First-principles data

crystal	system	functional	remark	result
oxygen vacancy near the a-Al2O3/a-InGa3Zn2O8 interface	1.7 Å into the amorphous InGa3Zn2O8 from interface 2, total charge +2, reaction: H in the O vacancy + H on a nearby anion → the vacancy + H2	HISS + transition-state theory with a kT/h prefactor	one path at one site in one model; an end point may not be fully relaxed; may include a change elsewhere in the stack; not checked against measurements	log10 of the ZPE-corrected reverse rate constant in s⁻¹ at 125 °C -0.8; log10 of the ZPE-corrected reverse rate constant in s⁻¹ at 400 °C 5.0
the gas-phase dissociative electron attachment e⁻ + GaH2F → GaHF + H⁻	-	ωB97M-V//ωB97X-D3(BJ)	not checked against measurements	thermodynamic energy threshold E_thr at 0 K 2.55 eV
Sc(CH3C(O)CHC(CH2)O) adsorbed on Sc/Si-terminated ScSi(010) (axes c < a < b)	-	rev-vdW-DF2	-	longest C-O bond length in the adsorbate 1.43 angstrom
α-cristobalite SiO2(101) with 4.9 single silanols per nm²	reaction O-GaMe2* + H → O-GaMe(CH2)* + H2 (hydrogen abstraction by a radical; following O-H* + GaMe3 → O-GaMe2* + CH4; the grafted Ga is bonded to one O and one OH of the surface), 1.63 nm² cell	rev-vdW-DF2//r2SCAN+rVV10	not checked against measurements	E_a (from the adsorbed state) 0.16 eV; transition-state energy relative to the separated reactants 0.14 eV; reverse barrier (from an intermediate) 0.37 eV; largest energy rise from any state to any later state along the reaction coordinate, including product desorption 0.16 eV